{"compound": "tetragonal ordered NiPdGe0.5Si0.5", "space_group": "P4/mmm", "method": "r2SCAN", "remark": "doubtful: it includes the strain energy of another functional's geometry", "energy of formation [eV/atom]": -0.37}
{"compound": "η-TiNi3", "space_group": "P63/mmc", "method": "r2SCAN", "lattice constant a [Å]": 5.056, "lattice constant c [Å]": 8.242, "density [g/cm³]": 8.152, "mean distance to the nearest neighbour [Å]": 2.489, "shortest distance from Ni to another atom [Å]": 2.442, "measured": "a = 5.109, c = 8.319 Å (D0_24, 74.77 at.% Ni)"}
{"compound": "monoclinic Ag3Cu5", "space_group": "P2/m", "method": "M06-SX", "remark": "doubtful: the k-mesh, or the interpolation on it, may be too coarse", "density of states within about 0.2 eV of the Fermi level [states/eV per atom]": 0.196}
{"compound": "tetragonal ordered PbTe0.5S0.5", "space_group": "P4/mmm", "method": "LDA", "lowest optical phonon at the zone centre (negative if imaginary) [cm⁻¹]": -75.64}
{"compound": "monoclinic Bi2TaAsO8", "space_group": "P2/c", "method": "SevenNet-l3i5+D3(BJ) (machine-learned potential)", "shear modulus (Hill average) [GPa]": 34.90, "Young's modulus (Hill average) [GPa]": 95.41, "Poisson's ratio (Hill average)": 0.367, "longitudinal speed of sound in a polycrystal [km/s]": 4.752, "transverse speed of sound in a polycrystal [km/s]": 2.179, "elastic Debye temperature [K]": 295.8}
{"compound": "tetragonal PdAu4Ag3", "space_group": "I4/mmm", "method": "r2SCAN", "volume [Å³/atom]": 17.0}
{"compound": "tetragonal Ru2CoAl", "space_group": "P4/mmm", "method": "optPBE-vdW", "volume [Å³/atom]": 13.1}
{"compound": "orthorhombic Al2Se3", "space_group": "Pna2_1", "system": "at 3 GPa", "method": "GW (G0W0@r2SCAN)", "calculated smallest direct gap [eV]": 1.916, "measured": "Al2Se3 (defect wurtzite, P63mc) at ambient pressure: band gap 3.1 eV (300 K)"}
{"compound": "cubic Ba2PbTiO6", "space_group": "Fm-3m", "system": "+3% biaxial strain in the (001) plane", "method": "PET-OMAD-S (machine-learned potential)", "volume [Å³/atom]": 14.6}
{"compound": "BaFe2N4O14", "space_group": "C2/c", "method": "r2SCAN", "net moment [μB/atom]": 0.30}
{"compound": "tetragonal Hf8Mo", "space_group": "I4/mmm", "system": "on the lattice of Ta8Mo", "method": "r2SCAN", "density of states within about 0.2 eV of the Fermi level [states/eV per atom]": 1.194}
{"compound": "tetragonal HfWO4", "space_group": "P4/nmm", "method": "AM05", "density of states within about 0.4 eV of the Fermi level [states/eV per atom]": 0.698}